First-principles data

When Ag2ZnSiSe3S in P1, #1 is calculated with LDA, the excess enthalpy over a mechanical mixture of I-4 Ag2ZnSiSe4 and I-4 Ag2ZnSiS4 is 2.232 meV/atom.